Simulation summary

B3LYP-D4/C-PCM predicts that the first TS of aqueous HF2⁻/NH4⁺-mediated Si-N bond cleavage in the silicon nitride model cluster Si(NHSiH3)(NH2)2-NHSiH3 (3 further explicit waters, etchant at 1 mol/L, its parts already together, associative path; at this point: Si-F forms) has a Si-N bond distance (bond to the leaving group) of 1.709 Å, an abs(ν_imag) of 94 cm-1, a r(Si–F, forming) of 2.344 Å and an angle between the forming bond and the leaving-group bond of 79 degrees.
LAK with a full core hole on r2SCAN geometries gives an O atom (neighbours Ga at 1.88 Å (which has 5 O), Ga at 2.01 Å (5 O), In at 2.23 Å (5 O), In at 2.65 Å (6 O)) in a-In-Ga-O (cation ratio In:Ga = 1:5) (pristine structure from quench run 5, 1 eV line broadening, absolute energy scale set by the measured peak of ZnO) (remark: such values missed their lab check; a learned potential made the glass) an O K-edge XANES onset energy at σ = 0.25 Mb of 531.95 eV, a centroid energy of the O K-edge absorption spectrum between 528 and 548 eV of 538.54 eV, an O K-edge XANES peak energy (peak 1 of 3) of 534.0 eV, an O K-edge photoabsorption peak location (no. 2 of 3) of 538.9 eV and a position of the 3rd of 3 oxygen K-edge X-ray absorption peaks of 541.3 eV.